Computed values

1. film of Ce (001) on rock salt-type ZrC (110): r²SCAN+rVV10 spacing 2.12 Å
2. film of Au (001) on lithium niobate-type LiNbO3 (11−20): r²SCAN+rVV10 spacing 2.14 Å